Relaxed structures from a DFT study of the aqueous cleavage of the Si-C bond of SiH-CH2 at a corner of the cage Si4(CH2)6, whose other corners bear H (a cluster model of SiC) by acid hydrolysis with H3O⁺; 3 further explicit waters

They can include metastable forms and fragments. Learned potentials proposed many of the starting structures.

The reactants' complex (6 C, 25 H, 4 O and 4 Si atoms, charge +1, singlet), relaxed in B3LYP-D4 in a continuum of water:
39
pbc="F F F"
C -2.188 -1.907 -1.68
Si -0.418 -2.008 -1.056
C -0.455 -2.359 0.79
Si -1.385 -1.018 1.723
C -3.139 -0.934 1.054
Si -3.15 -0.561 -0.789
C -2.277 1.081 -1.072
Si -0.511 1.028 -0.436
C 0.412 -0.342 -1.327
C -0.545 0.633 1.4
O 3.566 1.424 0.5
O 2.989 -0.91 1.434
O 3.389 1.404 -2.07
O 1.994 3.246 1.423
H -2.687 -2.881 -1.527
H -2.187 -1.704 -2.765
H 0.331 -3.08 -1.776
H -0.941 -3.335 0.97
H 0.578 -2.429 1.174
H -1.397 -1.315 3.187
H -3.703 -0.152 1.592
H -3.65 -1.896 1.238
H -4.552 -0.497 -1.299
H -2.831 1.887 -0.559
H -2.275 1.315 -2.152
H 0.158 2.347 -0.666
H 1.449 -0.391 -0.954
H 0.455 -0.122 -2.409
H -1.084 1.432 1.939
H 0.486 0.609 1.791
H 2.926 2.125 0.883
H 3.47 1.422 -0.519
H 3.305 0.503 0.86
H 2.69 -1.501 0.724
H 2.238 -0.872 2.05
H 3.585 2.27 -2.463
H 2.492 1.185 -2.372
H 1.206 3.271 0.853
H 1.655 3.031 2.307

The products' complex (6 C, 25 H, 4 O and 4 Si atoms, charge +1, singlet), relaxed in B3LYP-D4 in a continuum of water:
39
pbc="F F F"
C -1.573 -2.29 -0.291
Si -1.839 -0.442 -0.502
C -0.992 0.506 0.887
Si 0.133 -0.506 1.999
C 1.172 -1.735 1.034
Si 0.259 -2.707 -0.301
C 0.92 -2.254 -2.003
Si 0.616 -0.489 -2.507
C -1.129 0.048 -2.176
C -0.868 -1.389 3.311
O -1.184 3.651 -1.04
O 1.601 0.534 -1.587
O 1.28 2.954 -0.773
O 1.813 2.959 1.742
H -2.04 -2.635 0.647
H -2.067 -2.826 -1.12
H -3.299 -0.13 -0.497
H -0.411 1.327 0.438
H -1.754 0.981 1.529
H 1.062 0.437 2.709
H 1.621 -2.435 1.76
H 2.01 -1.199 0.558
H 0.454 -4.168 -0.071
H 0.415 -2.896 -2.749
H 2 -2.474 -2.069
H 0.986 -0.278 -3.932
H -1.755 -0.433 -2.951
H -1.219 1.138 -2.326
H -1.578 -2.097 2.854
H -1.445 -0.671 3.916
H 1.588 2.098 2.143
H -0.21 -1.959 3.988
H -1.325 4.594 -0.857
H 1.378 1.998 -1.116
H -1.734 3.182 -0.39
H 2.549 0.334 -1.549
H 0.3 3.234 -0.871
H 1.507 2.949 0.226
H 2.755 3.09 1.936

An intermediate (6 C, 25 H, 4 O and 4 Si atoms, charge +1, singlet), relaxed in B3LYP-D4 in a continuum of water:
39
pbc="F F F"
C 0.145 2.723 2.286
Si 0.252 1.087 3.2
C -1.258 0.053 2.79
Si -1.49 -0.173 0.962
C -1.541 1.456 0.079
Si -0.012 2.493 0.43
C 1.468 1.508 -0.183
Si 1.629 -0.117 0.694
C 1.707 0.106 2.535
C 0.037 -1.228 0.241
O -0.263 0.407 -3.361
O 1.509 -1.464 -2.397
O -0.205 -3.508 -2.981
O -1.844 -1.458 -2.143
H 1.046 3.323 2.505
H -0.726 3.292 2.658
H 0.375 1.294 4.668
H -2.178 0.547 3.153
H -1.192 -0.93 3.288
H -2.647 -1.048 0.677
H -2.439 1.991 0.439
H -1.657 1.302 -1.006
H -0.096 3.801 -0.275
H 1.398 1.351 -1.272
H 2.396 2.076 0.014
H 2.751 -0.95 0.21
H 2.657 0.635 2.733
H 1.764 -0.876 3.034
H 0.096 -2.189 0.773
H 0.678 -1.331 -0.696
H -2.801 -1.314 -2.163
H -0.739 -1.351 -0.581
H -0.273 0.411 -4.33
H 1.051 -2.3 -2.662
H 0.501 -0.164 -3.114
H 2.456 -1.61 -2.533
H -0.189 -4.221 -2.325
H -0.932 -2.908 -2.692
H -1.436 -0.716 -2.655

An intermediate (6 C, 25 H, 4 O and 4 Si atoms, charge +1, singlet), relaxed in B3LYP-D4 in a continuum of water:
39
pbc="F F F"
C 2.296 -1.223 1.733
Si 2.36 0.555 2.324
C 2.439 1.691 0.842
Si 1.012 1.454 -0.347
C 0.853 -0.349 -0.822
Si 0.823 -1.541 0.619
C -0.736 -1.264 1.68
Si -0.792 0.349 2.529
C 0.762 0.902 3.301
C -0.596 1.996 0.512
O -0.438 -1.015 -4.158
O -1.654 1.206 -3.077
O -3.06 -0.407 -1.357
O -1.822 -2.623 -2.403
H 3.224 -1.44 1.174
H 2.264 -1.908 2.598
H 3.497 0.788 3.252
H 3.383 1.488 0.304
H 2.468 2.744 1.173
H 1.181 2.317 -1.545
H -0.051 -0.487 -1.436
H 1.718 -0.617 -1.456
H 0.778 -2.948 0.141
H -0.691 -2.008 2.502
H -1.663 -1.454 1.116
H -2.076 0.908 2.989
H 0.813 0.28 4.221
H 0.694 1.953 3.626
H -1.29 1.142 0.734
H -0.456 2.67 1.371
H -0.704 -1.248 -5.06
H -0.891 -1.674 -3.575
H -1.202 0.471 -3.56
H -2.219 1.635 -3.737
H -1.264 2.533 -0.184
H -2.838 -0.173 -0.443
H -2.585 0.257 -1.918
H -2.27 -1.888 -1.915
H -1.267 -3.07 -1.746
